Compound  Symmetry  System  Functional  Remark  Mean outward NN displacement Δr around the defect [Å]  Maximum host-atom displacement [Å]
La3Rh7Au2  C2/m  neutral Au vacancy, 36-atom cell  r2SCAN  -  -0.069  0.338
tetragonal Hf2Ni9Al  P4/mmm  v_Al[0], supercell size: 48 atoms  r2SCAN  -  -0.051  0.074
Sc5Ni2Sn  Fmmm  neutral Ni-on-Sn antisite, 32-atom cell  r2SCAN  -  -0.087  0.143
tetragonal La2AgZn3Ga4  P-4m2  v_Zn[0] (5-fold site), supercell size: 30 atoms  r2SCAN  -  -0.199  0.236
tetragonal Sc2Pd8Te  P4/mmm  Pd_Sc[0], supercell size: 33 atoms  r2SCAN  -  -0.006  0.021
trigonal Ge2Si  P31m  v_Ge[0] (next to 4 Ge), supercell size: 36 atoms  r2SCAN  -  -0.161  0.341
tetragonal ordered In0.75Ga0.25P  P-4m2  v_P[0] (next to 2 Ga and 2 In), supercell size: 32 atoms  r2SCAN  -  -0.144  0.343
rhombohedral HNiOF  R3m  v_O[0], supercell size: 28 atoms  r2SCAN  -  -1.118  1.118
CaIrO3-type NaZnF3  -  Zn_Na[0], supercell size: 30 atoms  r2SCAN  -  0.014  0.097
orthorhombic In7NP6  Imm2  v_P[0] (site 2 of 3), supercell size: 28 atoms  r2SCAN  -  -0.149  0.539
tetragonal Ba2SrPd4Sn3  P-4m2  v_Ba[0], supercell size: 30 atoms  PBEsol  -  -0.021  0.591
triclinic In3Ga2Al2As7  P1  In_Ga[0] (site 2 of 2), supercell size: 28 atoms  r2SCAN  -  0.135  0.156
hexagonal MnAl5  P-62m  v_Al[0] (next to 10 Al and 2 Mn), supercell size: 36 atoms  r2SCAN  doubtful  -0.039  0.180
orthorhombic Mn5FeCo6  Cmmm  v_Mn[0] (site 1 of 3), supercell size: 36 atoms  r2SCAN  -  -0.131  0.141
Ga3Al2P2Sb3  Cm  neutral Ga-on-Sb antisite (site 3 of 3), 30-atom cell  r2SCAN  -  -0.147  0.187
CdGa5Al5O16  Cm  neutral O vacancy (site 12 of 12), 27-atom cell  HSE06  -  0.024  0.252